Calculated properties

We ran HSE06+rVV10 on r2SCAN+rVV10 geometries on one Ti atom on free-standing monolayer 1T-ZrS2 with two S vacancies, one in each face and as close as they can be (remark: not checked against measurements; the empty opening is metastable; assumes that the spin changes freely) and found that its energy barrier for passing through the monolayer from the landing site is 1.28 eV.